Computed values

[MS1] CoRhRu6Sc8 (Cmmm), uniaxially strained by +4.5% along [010]: average DOS within approximately ±0.4 eV of the Fermi level = 0.672 states/eV per atom